First-principles data

titanium tantalum vanadium carbide (TiTa₂VC₂) (space group Pm) by DFT-HSE06 => calculated band gap 0.00 eV
Mn₂HgSeTe₂ (space group Cm) by HSE12s (remark: not the ground state) => calculated band gap 1.16 eV
intermetallic Mn₅Pt (space group Cmmm) by DFT-PBEsol (remark: doubtful) => calculated band gap 0.00 eV
LiS (space group P-1) by DFT-PBEsol => calculated band gap 1.39 eV
calcium platinum silicide (CaPtSi₂) (space group P6₃/mmc) by SOGGA => calculated band gap 0.00 eV
hafnium zirconium platinum telluride (HfZrPtTe₆) (space group Cm) by DFT-HSE06 => calculated band gap 0.42 eV
intermetallic BaMg₂Zn₂ (space group C2/m) by DFT-HSE06 => calculated band gap 0.00 eV
Ag₄SiGeS₆ (space group Cm) by HISS => calculated band gap 1.61 eV
intermetallic Nb₆MoZn (space group I4/mmm) by DFT-HSE06 => calculated band gap 0.00 eV
aluminum nitride (AlN) (space group P4₂/mnm) by DFT (LDA) => calculated band gap 4.00 eV [experiment: AlN (P63mc): band gap = 5.9 eV]
strontium hydride (SrH₂) (space group Fm3̄m) by DFT-HSE06 => calculated band gap 1.74 eV
intermetallic Hf₂AuAg₃ (space group P4mm) by DFT-r2SCAN => calculated band gap 0.00 eV